Computed values

1. Zn₅Rb₂Sb₄ (Cmcm, no. 63): r²SCAN+rVV10, from the Fermi surface direction-averaged plasma frequency 0.57 eV
2. ZrNb2C2 (Immm): r²SCAN, from the Fermi surface direction-averaged plasma frequency 4.06 eV
3. Ti₂Ge₃ (Cmce, no. 64): r²SCAN, from the Fermi surface direction-averaged plasma frequency 2.43 eV
4. Ta₃Ti₂B₆ (Cmmm, no. 65): r²SCAN, from the Fermi surface direction-averaged plasma frequency 3.74 eV
5. VWNi6 (Pmm2): r²SCAN, from the Fermi surface direction-averaged plasma frequency 3.23 eV
6. Sb₂I₂F₁₁ (C2, no. 5): r²SCAN+rVV10, from the Fermi surface direction-averaged plasma frequency 1.90 eV
7. Th₅SiS₄ (Immm, no. 71): r²SCAN, from the Fermi surface direction-averaged plasma frequency 4.47 eV
8. CsNb4O5F (P4/mmm): r²SCAN, from the Fermi surface direction-averaged plasma frequency 2.53 eV
9. Ir₂Sr₂Ge (C2/c, no. 15): r²SCAN, from the Fermi surface direction-averaged plasma frequency 1.77 eV
10. luberoite (Pt₅Se₄): r²SCAN, from the Fermi surface direction-averaged plasma frequency 3.24 eV
11. zirconium monosulfide (P4/nmm, no. 129): r²SCAN, from the Fermi surface direction-averaged plasma frequency 5.89 eV
12. AuCa₃ (Pm3̄m, no. 221): r²SCAN, from the Fermi surface direction-averaged plasma frequency 1.93 eV
13. Nb₃Ge₂ (P4/mbm, no. 127): r²SCAN+rVV10, from the Fermi surface direction-averaged plasma frequency 3.71 eV
14. HfTi2C (Cmmm): r²SCAN, from the Fermi surface direction-averaged plasma frequency 3.81 eV
15. ZnCu₄Ni₃ (C2/m, no. 12): r²SCAN, from the Fermi surface direction-averaged plasma frequency 5.25 eV
16. InCu₄Mg (F4̄3m, no. 216): r²SCAN, from the Fermi surface direction-averaged plasma frequency 6.92 eV
17. In₂Rh₃S₂ shandite: r²SCAN, from the Fermi surface direction-averaged plasma frequency 3.06 eV
18. Au₃Y (Pmmn, no. 59): r²SCAN, from the Fermi surface direction-averaged plasma frequency 4.71 eV
19. Co₃Ta₂Ge (P6₃/mmc, no. 194): r²SCAN, from the Fermi surface direction-averaged plasma frequency 2.13 eV
20. Mo₆Nb (R3̄m, no. 166): r²SCAN, from the Fermi surface direction-averaged plasma frequency 7.31 eV
21. Al₄TiC₄ (P3̄m1, no. 164): r²SCAN, from the Fermi surface direction-averaged plasma frequency 1.53 eV
22. Ti₄C₃Bi (R3̄m, no. 166): r²SCAN, from the Fermi surface direction-averaged plasma frequency 3.77 eV
23. Ir2TiAl (I4/mmm): r²SCAN, from the Fermi surface direction-averaged plasma frequency 3.77 eV
24. Nb₂BaNaO₆ (P4/mmm, no. 123): r²SCAN, from the Fermi surface direction-averaged plasma frequency 3.73 eV